Calculated properties

When one CO molecule in borophosphosilicate glass with three B and two P to 14 Si (modelled as Si28B6P4O75) (at one cell's bottleneck, in a ring of 7 Si, 2 B and 9 O atoms, centred 2.34 Å from the nearest atom of the undisturbed glass, closest contact C to O 2.61 Å) is calculated with r2SCAN+rVV10 (remark: the glass is a bond-switching model), the hop distance over the barrier is 5.9 Å, the maximum net displacement of a glass atom in the jump over the barrier is 0.3 Å, the migration energy Em for that individual jump from its shallower side, computed with coarser settings is 0.41 eV and the Em of that single hop from its lower-energy site (coarser settings) is 0.69 eV.
We ran r2SCAN+rVV10 on one Kr atom in SiO2 in the amorphous state (one amorphous cell, at its Si8O8 ring bottleneck, nearest atom 2.05 Å from the center in the gas-free matrix, minimum penetrant–matrix distance Kr–O 2.69 Å) (remark: a learned potential made the glass) and found that its hop distance over the barrier is 7.2 Å, its maximum net displacement of a glass atom in the jump over the barrier is 0.5 Å, its migration energy Em for that individual jump from its shallower side, computed with coarser settings is 1.17 eV and its Em of that single hop from its lower-energy site (coarser settings) is 1.95 eV.
We ran r2SCAN+rVV10 on one HF molecule in a-SiC:H (42 at.% H, Si40C44H60) (single-cell bottleneck, ring: 12 Si + 12 C, centre to nearest atom of unperturbed glass: 1.52 Å, shortest contact: H–H 1.15 Å) (remark: the glass is a bond-switching model) and found that its hop distance over the barrier is 4.1 Å, its maximum net displacement of a glass atom in the jump over the barrier is 0.3 Å, its migration energy Em for that individual jump from its shallower side, computed with coarser settings is 0.68 eV and its Em of that single hop from its lower-energy site (coarser settings) is 1.00 eV.
We ran r2SCAN+rVV10 on one triplet O2 molecule in fluorinated silica glass (SiOF) at 7 at.% F (simulated as Si36F8O68) (diffusion bottleneck in a single cell, Si7O7 ring, centred 2.06 Å from the closest atom of the pristine glass, closest O···O contact 2.57 Å) (remark: the glass is a bond-switching model; the search can miss sites where the gas takes an electron or reacts) and found that its hop distance over the barrier is 5.5 Å, its maximum net displacement of a glass atom in the jump over the barrier is 0.4 Å, its migration energy Em for that individual jump from its shallower side, computed with coarser settings is 0.25 eV and its Em of that single hop from its lower-energy site (coarser settings) is 0.67 eV.
We ran r2SCAN+rVV10 on one H2O molecule in methylated silica glass (SiCOH) with three Si atoms for every two methyl groups (simulation cell Si27C18O45H54) (at the limiting aperture of a single model cell, centered 2.37 Å from the closest atom of the undeformed glass, with a nearest contact of 2.08 Å from diffusant H to network H) (remark: the glass is a bond-switching model; a lower path may be missing) and found that its hop distance over the barrier is 1.6 Å, its maximum net displacement of a glass atom in the jump over the barrier is 0.6 Å, its migration energy Em for that individual jump from its shallower side, computed with coarser settings is 0.01 eV and its Em of that single hop from its lower-energy site (coarser settings) is 0.03 eV.
When one H2O molecule in Si40O40N18C10H14 model of amorphous SiOCN with 11 at.% hydrogen (in the ring of 7 Si, 2 N and 5 O forming one cell's limiting constriction, whose centre lies 1.33 Å from the nearest atom of the undistorted network, shortest contact 1.40 Å for H···O) is calculated with r2SCAN+rVV10 (remark: the glass is a bond-switching model; for the intact gas, which may also react with the glass), the hop distance over the barrier is 6.5 Å, the maximum net displacement of a glass atom in the jump over the barrier is 0.5 Å, the migration energy Em for that individual jump from its shallower side, computed with coarser settings is 1.06 eV and the Em of that single hop from its lower-energy site (coarser settings) is 1.18 eV.
We ran r2SCAN+rVV10 on one N2 molecule in amorphous Si4O5N2 (at one cell's bottleneck, in a ring of 7 Si, 3 N and 4 O atoms, centred 2.13 Å from the nearest atom of the undisturbed glass, closest contact N to O 2.53 Å) (remark: a learned potential made the glass) and found that its hop distance over the barrier is 6.9 Å, its maximum net displacement of a glass atom in the jump over the barrier is 0.2 Å, its migration energy Em for that individual jump from its shallower side, computed with coarser settings is 0.86 eV and its Em of that single hop from its lower-energy site (coarser settings) is 1.14 eV.
When one Kr atom in Si28B24N54C8H10 model of amorphous SiBCN with 8 at.% hydrogen (at one cell's bottleneck, in a ring of 5 Si, 2 B, 2 C and 5 N atoms, centred 1.85 Å from the nearest atom of the undisturbed glass, closest contact Kr to B 2.52 Å) is calculated with r2SCAN+rVV10 (remark: the glass is a bond-switching model), the hop distance over the barrier is 10.9 Å, the maximum net displacement of a glass atom in the jump over the barrier is 0.0 Å, the migration energy Em for that individual jump from its shallower side, computed with coarser settings is 2.44 eV and the Em of that single hop from its lower-energy site (coarser settings) is 2.44 eV.
We ran r2SCAN+rVV10 on one H2O molecule in a-SiOC (9 at.% C, H-free, Si42C10O64 supercell) (in the ring of 7 Si, 2 C and 5 O forming one cell's limiting constriction, whose centre lies 1.54 Å from the nearest atom of the undistorted network, shortest contact 1.69 Å for H···O) (remark: the glass is a bond-switching model; for the intact gas, which may also react with the glass) and found that its hop distance over the barrier is 3.3 Å, its maximum net displacement of a glass atom in the jump over the barrier is 1.0 Å, its migration energy Em for that individual jump from its shallower side, computed with coarser settings is 0.43 eV and its Em of that single hop from its lower-energy site (coarser settings) is 1.26 eV.
We ran r2SCAN+rVV10 on one Ar atom in hydrogenated amorphous silicon carbonitride (SiCN:H) with 39% H (modelled as Si36N22C28H54) (at one cell's bottleneck, in a ring of 13 Si, 10 C and 3 N atoms, centred 1.73 Å from the nearest atom of the undisturbed glass, closest contact Ar to H 2.40 Å) (remark: the glass is a bond-switching model; the top is approximate, as no saddle converged) and found that its hop distance over the barrier is 5.2 Å, its maximum net displacement of a glass atom in the jump over the barrier is 0.1 Å, its migration energy Em for that individual jump from its shallower side, computed with coarser settings is 0.80 eV and its Em of that single hop from its lower-energy site (coarser settings) is 0.83 eV.
When one He atom in organosilicate glass (SiCOH) with 25% of its bridges as Si-CH2-Si (Si32C16O48H32 model) (at the migration bottleneck of one glass model, centred 1.88 Å from the nearest atom before gas insertion, tightest contact 2.03 Å from guest He to host H) is calculated with r2SCAN+rVV10 (remark: the glass is a bond-switching model), the hop distance over the barrier is 4.6 Å, the maximum net displacement of a glass atom in the jump over the barrier is 0.1 Å, the migration energy Em for that individual jump from its shallower side, computed with coarser settings is 0.09 eV and the Em of that single hop from its lower-energy site (coarser settings) is 0.11 eV.
We ran r2SCAN+rVV10 on one Xe atom in hydrogenated amorphous silicon carbonitride (SiCN:H) with 21% H (modelled as Si46N32C26H28) (at one cell's bottleneck, in a ring of 11 Si, 5 C and 6 N atoms, centred 1.83 Å from the nearest atom of the undisturbed glass, closest contact Xe to H 2.49 Å) (remark: the glass is a bond-switching model) and found that its hop distance over the barrier is 5.1 Å, its maximum net displacement of a glass atom in the jump over the barrier is 0.4 Å, its migration energy Em for that individual jump from its shallower side, computed with coarser settings is 1.03 eV and its Em of that single hop from its lower-energy site (coarser settings) is 1.27 eV.
We ran r2SCAN+rVV10 on one He atom in a-C:H with a hydrogen content of 36 at.% (simulation cell C96H54) (at the bottleneck of one cell, 23-membered C ring, centered 1.66 Å from the nearest atom of the unperturbed glass, shortest contact He–H 1.74 Å) (remark: the glass is a bond-switching model) and found that its hop distance over the barrier is 2.9 Å, its maximum net displacement of a glass atom in the jump over the barrier is 0.2 Å, its migration energy Em for that individual jump from its shallower side, computed with coarser settings is 0.19 eV and its Em of that single hop from its lower-energy site (coarser settings) is 0.32 eV.